DFT (PBEsol) predicts that GeSr2Zn3 (R-3m, No. 166) has a volume of 21 Å³/atom. DFT (PBEsol) gives zirconium disilicide (ZrSi2) (P6222, No. 180) a density of states within about 0.2 eV of the Fermi level of 0.439 states/eV per atom and an energy relative to the Cmcm structure of 125.9 meV/atom. LDA (VWN) gives At2HLu (P63/mmc, No. 194) a calculated smallest direct gap of 2.498 eV. DFT (PBEsol) gives Rb2KIrO6 (Fm-3m) (remark: without LO-TO splitting) a highest zone-center phonon of 789 cm-1. r2SCAN meta-GGA gives BaTiN2 (P4/nmm) an elastic constant C33 of 137.0 GPa, an elastic constant C44 of 36.05 GPa, a Poisson's ratio (Hill average) of 0.307, a longitudinal speed of sound in a polycrystal of 5.670 km/s, a transverse speed of sound in a polycrystal of 2.990 km/s and an elastic Debye temperature of 395.1 K. r2SCAN meta-GGA gives B20 AlPd (+2% equibiaxial strain in (001), other strain components zero) (remark: without LO-TO splitting) a highest zone-center phonon of 318 cm-1. r2SCAN meta-GGA predicts that Li4N4SnTi (C2/m, No. 12) has a calculated band gap of 1.7 eV. SOGGA predicts that HfPd3Se5 (R3, No. 146) has a calculated band gap of 0.0 eV. PET-OMAD-S (machine-learned potential) gives sylvanite (AgAuTe4) a shear modulus (Hill average) of 19.26 GPa, a Young's modulus (Hill average) of 48.34 GPa, a Poisson's ratio (Hill average) of 0.255, a longitudinal speed of sound in a polycrystal of 2.619 km/s, a transverse speed of sound in a polycrystal of 1.502 km/s and an elastic Debye temperature of 166.8 K. HSE06 hybrid DFT gives Ag2GeHgS2SeTe (P1, No. 1) a calculated smallest direct gap of 0.758 eV. r2SCAN meta-GGA gives Sn3CdSSe3 (R3m) (remark: doubtful: the gap is so narrow that the bands may be inverted) a hole mass (harmonic mean over directions) of 0.337 m_e. PET-OMat-S (machine-learned potential) predicts that AuIn2Ti (P4/mmm, No. 123) (-2.4% uniaxial strain parallel to [001]) has a volume of 20 Å³/atom.